Compound & Case & Functional & Remark & Result \\
\hline
an O vacancy near the interface of SiO2 on Si(001) (model 2) & 0.2 Å into the amorphous SiO2 from interface 1, at a site bonded to 2 Si & HSE & one site in one model; one charge is only metastable; this method missed its lab check & +1/0 CTL with respect to the VBM of Si -2.02 eV; distance of the (+1/0) trap level below E_C of Si 3.14 eV; ε(+1/0) − E_VBM, a-SiO2 1.75 eV; depth of the (+1/0) defect level below the conduction band edge of amorphous SiO2 5.72 eV \\
H interstitial close to the Si(001)/Si3N4 interface & 7.2 Å into the Si from interface 1, bonded to 2 Si at charge +1, bonded to 1 Si at charge -1 & HISS & one site in one model; the same calculation in HSE06 missed its lab check & +1/-1 CTL with respect to the VBM of Si 1.08 eV \\
H interstitial close to the Si(001)/Si4O5N2 interface & 2.4 Å into the Si from interface 1, bonded to 2 Si at charge +1, bonded to 1 Si at charge -1 & r²SCAN & one site in one model; a metastable level in HSE06; its depth differs with its charge; the same calculation in HSE06 missed its lab check & +1/0 CTL with respect to the VBM of Si 0.72 eV; 0/-1 CTL with respect to the VBM of Si 0.48 eV \\
N DB (two Si backbonds) + H near the Si2N2O/Si(001) interface & 0.4 Å into the amorphous Si2N2O from interface 1 & HISS & one site in one model; one charge is only metastable; a lower structure may be missing; the same calculation in HSE06 missed its lab check & +1/0 CTL with respect to the VBM of Si -0.45 eV \\
O vacancy near the interface of HfO2/SiO2 on Si(110) & 1.0 Å into the amorphous SiO2 from interface 2, the first interface of SiO2 with HfO2, at a site bonded to 2 Hf + 1 Si & HSE & one site in one model; one charge is only metastable; includes a wider rearrangement of the stack; this method missed its lab check & +2/0 CTL with respect to the VBM of Si -0.03 eV; distance of the (+2/0) trap level below E_C of Si 1.15 eV; ε(+2/0) − E_VBM, a-SiO2 3.65 eV; depth of the (+2/0) defect level below the conduction band edge of amorphous SiO2 3.82 eV; ε(+2/0) − E_VBM, a-HfO2 2.83 eV; depth of the (+2/0) defect level below the conduction band edge of amorphous HfO2 2.73 eV \\